The reaction [C4H7O]* + HfCl4 → Cl* + [C4H7O]HfCl3* at a full inhibitor layer of butanal (bound by butanal → C4H7O* + ½ H2; 6.1 per nm²), less one molecule per cell, on bare Co(0001) (1.47 nm² cell) was studied in r2SCAN+rVV10 (remark: not checked against measurements; the reference layer relaxed to a lower form; the top may be a constrained point on the way into the layer), where its saddle-point energy relative to the isolated reactants equals 0.24 eV.
Within ωB97M-V//ωB97X-D3(BJ), the gas-phase dissociative ionization e⁻ + ZnEt(SH) → ZnEt + SH⁺ + 2 e⁻ (remark: not checked against measurements) is found to have a minimum energy thermochemically required for the reaction at 0 K of 14.06 eV.
A surface O atom (bonded to H and Si, and to Hf of the adsorbate; level with the adsorbate-free surface's top heavy atom) beside the adsorbed product of the step O-HfI3* + NH3 → O-HfI2(NH2)* + HI (earlier: HfI4 binds at O-H and loses I as HI) on α-cristobalite SiO2(101) with 4.9 single silanols per nm² (coverage 0.61 per nm²) was studied in r2SCAN ΔSCF on r2SCAN+rVV10 geometries (remark: its lab check passed, but had no case like this; the product may have lower forms), where its oxygen 1s ionisation energy referred to the adsorbate-free surface's vacuum level after calibration against a single measured line equals 539.41 eV, its XPS chemical shift of O 1s from the substrate component equals 1.44 eV, its initial-state contribution to the O 1s core-level shift relative to the substrate peak equals 1.42 eV and its final-state component of the O 1s CLS (referenced to the substrate line) equals 0.02 eV.
Within HSE06 ΔSCF on r2SCAN+rVV10 geometries, an In atom (bonded to 2 O of the surface) of intact adsorbed InCp on non-crystalline InGaZnO$_4$ carrying 6.9 OH per nm² of surface (coverage 0.86 per nm²) (remark: not checked against measurements; one small patch, and a learned potential made the glass; the surface is metastable, as it has a lower form; partly dissociated, with a bond stretched by over 18%) is found to have a core-level In 3d5/2 binding-energy shift (relative to In bonded to 5 C in gaseous InCp) of -1.05 eV.
the gas-phase dissociation Co(CO)(NO)(SMe2)⁻ → Co(NO)(SMe2)⁻ + CO was studied in ωB97M-V//ωB97X-D3(BJ) (remark: not checked against measurements; spin-contaminated), where its ΔE of dissociation at 0 K equals 1.78 eV.
Mn$_{\mathrm{Si}}$ in beta-Si$_3$N$_4$ (P6$_3$/m, No. 176) (net spin 4 μB at charge -1 and 5 μB at charge -2) was studied in DD-r2SCAN (remark: from an extrapolated curve; such barriers missed their lab check, and real ones can be far lower), where its classical barrier for hole capture at charge state -2 (configuration-coordinate diagram) equals 2.10 eV.
Within r2SCAN+rVV10, aniline adsorbed on hydroxylated monoclinic HfO2(-111), with 2.3 terminal OH, 2.3 bridging OH and 2.3 H2O per nm² (coverage 0.76 per nm², intact) is found to have a total Bader charge summed over the adsorbate atoms, net of nuclear charge of 0.09 e and a vacuum-level change caused by the adsorbate of -0.46 eV.
Within PBEsol on r2SCAN+rVV10 geometries, the perovskite compound BaTiO$_3$ ((111) film at -2% biaxial strain, space group R3m, pseudocubic axes a ≤ b ≤ c) (remark: not checked against measurements) is found to have a ⟨Z*$_{aa}$⟩ of Ba of 2.80 e, an avg. Ba Born effective charge (BEC, bb component) of 2.80 e, a Born effective charge along c averaged over all Ba ions of 2.80 e, a ⟨Z*$_{aa}$⟩ of Ti of 6.53 e, an avg. Ti Born effective charge (BEC, bb component) of 6.53 e and a Born effective charge along c averaged over all Ti ions of 6.54 e.